When wurtzite GaN with Mg on 12.5% of the cation sites and W on 4.17% of the cation sites (stress-free, one quasi-random Ga40Mg6W2N48 cell) is calculated with r2SCAN (remark: not checked against measurements), the static permittivity perpendicular to c (at fixed strain) is 10.44 and the static permittivity along c (at fixed strain) is 12.15. We ran DLPNO-CCSD(T)/CBS//B3LYP-D4 plus ωB97M-V/SMD solvation on the aqueous cleavage of the Si-O bond of Si(OH)F2-OH by HF2⁻ with NH4⁺ (3 additional explicit water molecules, 1 M preassociated etchant, associative pathway) (remark: this method missed its lab check) and found that its Gibbs energy of the reactant complex relative to the separated reactants (25 °C) is 13.1 kJ/mol, its Gibbs energy of the first transition state relative to the separated reactants (Si-F forms and H transfer, 25 °C) is 30.3 kJ/mol, its Gibbs energy of the first intermediate relative to the separated reactants (adduct, 25 °C) is -3.6 kJ/mol, its Gibbs energy of the second intermediate relative to the separated reactants (adduct, 25 °C) is 16.1 kJ/mol, its Gibbs energy of the third transition state relative to the separated reactants (Si-O breaks, 25 °C) is 26.6 kJ/mol and its Gibbs energy of the product complex relative to the separated reactants (25 °C) is -24.0 kJ/mol. We ran r2SCAN+rVV10 on the band of the Ga-O stretch of O bonded to Ga and Si (one mode per cell) at the reacting site before the step O-SiH2(NHtBu)* + H2O → O-SiH2(OH)* + tBuNH2 (earlier: SiH2(NHtBu)2 binds at O-H and loses NHtBu as tBuNH2) on a-InGaZnO4 surface at a coverage of 6.9 OH/nm² (lateral cell size 1.2 nm²) (remark: one small patch, and a learned potential made the glass) and found that its mean length of the stretching bonds is 1.795 Å, its Cartesian force constant between the bond's two atoms (along the bond) is 17.7 eV/Å² and its share of the named motion in the band is 60 %. We ran rev-vdW-DF2 on cyclo[C(CH3)(SiI3)CHCHCHCH] adsorbed on Si-terminated ZrSi2(021) (axes c < a < b) and found that its zero-point energy change on adsorption is -0.01 eV, its net Bader charge on the adsorbate is -1.15 e, its work function change on adsorption (one adsorbate per 1.53 nm²) is -0.44 eV and its highest harmonic wavenumber of the adsorbate is 3095 cm-1. When a shorted ferroelectric capacitor with P4mm KNbO3(001) meeting the terminal Ir plane of IrAl(001) at both interfaces (16 cation planes, NbO2/KO terminated (bottom/top), CsCl-type IrAl electrodes strained to the film, abrupt monodomain model, P pointing toward the top interface, planes counted from the interface P points away from) is calculated with r2SCAN+rVV10 (remark: not checked against measurements; the electrode is strained by up to 6.1%), the density of states at the Fermi level in cation plane 7 is 0.0017 per eV per cation, the density of states at the Fermi level in cation plane 8 is 5.8e-05 per eV per cation, the density of states at the Fermi level in cation plane 9 is 0.0049 per eV per cation, the density of states at the Fermi level in cation plane 10 is 0.00019 per eV per cation, the density of states at the Fermi level in cation plane 11 is 0.019 per eV per cation and the density of states at the Fermi level in cation plane 12 is 0.00063 per eV per cation. We ran r2SCAN-D4//ωB97X-D3(BJ) on Al(CH3)2Cl + PH3 → Al(CH3)2(PH2) + HCl (gas-phase protonolysis) (remark: the same calculation in ωB97M-V missed its lab check on activation energies; the saddle lies below the separated products) and found that its activation enthalpy at 298 K (from separated reactants, singlet path) is 87.3 kJ/mol. When an I atom (in HIOSb; bonded to Sb; accepting an H bond from O) of the adsorbed product of the step O-SbI2* + H2O → O-SbI(OH)* + HI (earlier: SbI3 binds at O-H and loses I as HI) on (101) face of alpha-cristobalite SiO2 carrying 4.9 hydroxyls per square nanometre as single silanols (coverage = 0.61/nm2) is calculated with r2SCAN on r2SCAN+rVV10 geometries (remark: the product may have lower forms; less sure, as electrons probably drifted into a level that the hole pulls down), the Bader charge of I (with the core hole, counting its charge) is 0.20 e and the adsorbate's gain of Bader electrons with the core hole (which overstates the charge transfer) is 0.15. We ran r2SCAN+rVV10 on rs-ZnO with 8.33 cation% Li and 8.33 cation% Al (zero stress, one Zn40Li4Al4O48 special quasirandom structure (SQS)) and found that its mean Bader charge of Zn is 1.33 e, its mean Bader charge of Al is 2.58 e, its mean Bader charge of Li is 0.90 e and its mean Bader charge of O is -1.40 e.